r2SCAN predicts that La2O2Se (space group P-3m1) (temperature: 600 K) has a size of cubic forces relative to harmonic forces in per cent for classical thermal motion of 20, a percent 4-phonon contribution to τ⁻¹ of heat-carrying phonons of 10 and an off-diagonal contribution to lattice thermal conductivity in percent of 4.
r2SCAN predicts that strontium calcium zinc phosphide (SrCaZnP2) (space group Cmc21) (temperature: 600 K) has a size of cubic forces relative to harmonic forces in per cent for classical thermal motion of 25, a percent 4-phonon contribution to τ⁻¹ of heat-carrying phonons of 10 and an off-diagonal contribution to lattice thermal conductivity in percent of 14.
r2SCAN predicts that SrBiO2I (space group Cmcm) (temperature: 300 K) has a size of cubic forces relative to harmonic forces in per cent for classical thermal motion of 17, a percent 4-phonon contribution to τ⁻¹ of heat-carrying phonons of 13 and an off-diagonal contribution to lattice thermal conductivity in percent of 4.
r2SCAN+rVV10 gives thallium zirconium sulfide (Tl2ZrS3) (space group P21/m) (temperature: 300 K) a size of cubic forces relative to harmonic forces in per cent for classical thermal motion of 21, a percent 4-phonon contribution to τ⁻¹ of heat-carrying phonons of 17 and an off-diagonal contribution to lattice thermal conductivity in percent of 16.
r2SCAN gives Na2AgP2O7 (space group C2/c) (temperature: 300 K) a size of cubic forces relative to harmonic forces in per cent for classical thermal motion of 14, a percent 4-phonon contribution to τ⁻¹ of heat-carrying phonons of 25 and an off-diagonal contribution to lattice thermal conductivity in percent of 24.
r2SCAN gives potassium samarium fluoride (KSmF4) (space group Pnma) (temperature: 300 K) a size of cubic forces relative to harmonic forces in per cent for classical thermal motion of 19, a percent 4-phonon contribution to τ⁻¹ of heat-carrying phonons of 6 and an off-diagonal contribution to lattice thermal conductivity in percent of 12.
r2SCAN+rVV10 predicts that europium aluminum selenide (EuAl2Se4) (space group Cccm) (temperature: 600 K) has a size of cubic forces relative to harmonic forces in per cent for classical thermal motion of 24, a percent 4-phonon contribution to τ⁻¹ of heat-carrying phonons of 13 and an off-diagonal contribution to lattice thermal conductivity in percent of 13.
r2SCAN gives cerium iron aluminum sulfide (Ce3FeAlS7) (space group P63) (temperature: 300 K) a size of cubic forces relative to harmonic forces in per cent for classical thermal motion of 19, a percent 4-phonon contribution to τ⁻¹ of heat-carrying phonons of 7 and an off-diagonal contribution to lattice thermal conductivity in percent of 34.
r2SCAN predicts that SrAlON (space group Pca21) (temperature: 600 K) has a size of cubic forces relative to harmonic forces in per cent for classical thermal motion of 21, a percent 4-phonon contribution to τ⁻¹ of heat-carrying phonons of 14 and an off-diagonal contribution to lattice thermal conductivity in percent of 27.
r2SCAN predicts that copper gallium aluminum sulfide (Cu2GaAlS4) (space group I-4) (temperature: 300 K) has a size of cubic forces relative to harmonic forces in per cent for classical thermal motion of 19, a percent 4-phonon contribution to τ⁻¹ of heat-carrying phonons of 13 and an off-diagonal contribution to lattice thermal conductivity in percent of 1.
r2SCAN predicts that KNa2GaO3 (space group Pnma) (at 300 K) has a size of cubic forces relative to harmonic forces in per cent for classical thermal motion of 21, a percent 4-phonon contribution to τ⁻¹ of heat-carrying phonons of 20 and an off-diagonal contribution to lattice thermal conductivity in percent of 36.
r2SCAN predicts that intermetallic FeCo (space group Fd-3m) (temperature: 600 K) has a size of cubic forces relative to harmonic forces in per cent for classical thermal motion of 17, a percent 4-phonon contribution to τ⁻¹ of heat-carrying phonons of 30 and an off-diagonal contribution to lattice thermal conductivity in percent of 2.